Calculated properties

| crystal | space group | system | functional | result |
|---|---|---|---|---|
| RhAsO | P2₁2₁2₁ | element: As | DFT (PBE) | electric field gradient Vzz at the As site 25.79 10²¹ V/m²; arsenic quadrupole asymmetry parameter 0.32; nuclear quadrupole coupling constant (NQCC) of ⁷⁵As 193.9 MHz; ⁷⁵As NQR frequency 98.6 MHz |
| Pd2AsSe3 | P21 | element: As | r²SCAN+rVV10 | electric field gradient Vzz at the As site 14.15 10²¹ V/m²; arsenic quadrupole asymmetry parameter 0.05; nuclear quadrupole coupling constant (NQCC) of ⁷⁵As 106.4 MHz; ⁷⁵As NQR frequency 53.2 MHz |
| SrPd₂As₂ | I4/mmm | - | r²SCAN+rVV10 | electric field gradient Vzz at the As site 13.82 10²¹ V/m²; arsenic quadrupole asymmetry parameter 0.00; ⁷⁵As NQR frequency 52.0 MHz; nuclear quadrupole coupling constant (NQCC) of ⁷⁵As 104.0 MHz |
| SrPdAs₂ | Pmmm | - | r²SCAN+rVV10 | electric field gradient Vzz at the As site 19.19 10²¹ V/m²; arsenic quadrupole asymmetry parameter 0.12; ⁷⁵As NQR frequency 72.3 MHz; nuclear quadrupole coupling constant (NQCC) of ⁷⁵As 144.3 MHz |